DFT results

When NaCl (Fm-3m) is measured, the ionisation energy is 8.54 eV (photoelectric threshold).
Task: estimate the PBE+rVV10L result for the (110) surface of rock-salt NaCl (Fm-3m) (6.0 Å film).
Answer: ionization potential 6.1 eV